First-principles data

DD-PBE0 on HSE06 geometries predicts that Pd on Zn's site in wurtzite ZnO [P63mc] (charge 0, spin 1, about Cs symmetry, nucleus: Zn with 4 O at 1.96 to 1.98 Å, 3.16 Å from the atom with the most spin, mean of 2 alike) has a ⁶⁷Zn electric quadrupole coupling e²qQ/h of -4.35 MHz and a Voronoi spin population of the atom of 0.006 electrons.